Task: estimate the r²SCAN result for NaSrInF6 in P312 (5 GPa).
Answer: lattice parameter a 5.588 angstrom, cell parameter along the c axis 4.869 angstrom, crystal density 4.280 g/cm^3, ⟨d_NN⟩ 2.113 angstrom, min. Sr–1NN distance 2.377 angstrom and distance from Sr to its farthest first-shell neighbor 2.377 angstrom

Task: estimate the HSE result for RbAu3Te2 in P-3m1 (remark: doubtful: two programs disagree under PBEsol).
Answer: lattice parameter a 6.404 angstrom and cell parameter along the c axis 6.127 angstrom